Computed values

| formula | space group | functional | exciton Bohr radius (Wannier-Mott model) [angstrom] | Wannier-Mott exciton binding energy [eV] |
|---|---|---|---|---|
| Li₂TlAlS₄ | Pmn2₁ | the Wannier-Mott model (on r2SCAN's masses and permittivity) | 9.5 | 0.154 |
| NaAsTe₂ | C2/c | the Wannier-Mott model (on r2SCAN's masses and permittivity) | 21.5 | 0.036 |
| BaCuTeF | P4/nmm | the Wannier-Mott model (on r2SCAN's masses and permittivity) | 13.7 | 0.087 |
| InAlS₃ | P2₁ | the Wannier-Mott model (on r2SCAN's masses and permittivity) | 11.9 | 0.116 |
| LiZn₄AsSe₃ | P6₃mc | the Wannier-Mott model (on r2SCAN's masses and permittivity) | 42.3 | 0.023 |
| Na₃SbS₃ | R3m | the Wannier-Mott model (on r2SCAN's masses and permittivity) | 23.0 | 0.054 |
| NiSe6Br2 | P-1 | the Wannier-Mott model (on r2SCAN's masses and permittivity) | 7.3 | 0.128 |
| Cu₃TaTe₂S₂ | Cmm2 | the Wannier-Mott model (on r2SCAN's masses and permittivity) | 7.3 | 0.137 |
| CsNa₂Sb | Pmmn | the Wannier-Mott model (on r2SCAN's masses and permittivity) | 26.7 | 0.043 |
| KInS₂ | I4/mcm | the Wannier-Mott model (on r2SCAN's masses and permittivity) | 10.2 | 0.150 |
| Zn₄SbTe₂Br | I4̄ | the Wannier-Mott model (on r2SCAN's masses and permittivity) | 40.9 | 0.023 |
| ordered In₀.₅Al₀.₅As | R3m | the Wannier-Mott model (on r2SCAN's masses and permittivity) | 106.5 | 0.007 |